Simulation summary

## Mo5Ge3 (P63/mcm, no. 193)
HSE results
formation energy from the elements: -0.01 eV per atom

## CaC2 (I4/mmm)
GGA-PBEsol results
formation energy from the elements: 0.07 eV per atom
measured: formation enthalpy -59.8 kJ/mol (C11, 298 K)

## rock-salt cerium monosulfide
vdW-DF-cx results
formation energy from the elements: -2.11 eV per atom
measured: formation enthalpy -459.4 kJ/mol (298 K)

## beta-uranium trioxide (P21, no. 4)
optB88-vdW results
formation energy from the elements: -3.18 eV per atom
measured: formation enthalpy -1225 kJ/mol, or -3.174 eV/atom (β, 298 K)

## Pt2B (P63/mmc)
r2SCAN, corrected for spin-orbit coupling results
formation energy from the elements: -0.17 eV per atom

## corundum-type Ta2Mg4O9
r2SCAN+D3 results
formation energy from the elements: -3.13 eV per atom

## KTiO(AsO4) (Pna21)
revPBE results
formation energy from the elements: -2.01 eV per atom

## cubic silver tungstate
vdW-DF3-opt2 results
formation energy from the elements: -1.33 eV per atom
measured: Ag2WO4 (phase not stated): formation enthalpy -965.71 kJ/mol